Calculated properties

The reaction CH2* → CH* + H* (decomposition of an adsorbed fragment; the group's H moves to a surface Ge atom that is bonded to its site) bridging neighbouring atoms of two dimers in one row (Ge and Ge) on otherwise clean Ge(001)-2×1 (2.56 nm² cell) was studied in r²SCAN+rVV10 (remark: other bonds change too; the surface rearranged as it relaxed), where its bond distance of the new H-Ge bond in the product state equals 1.54 Å.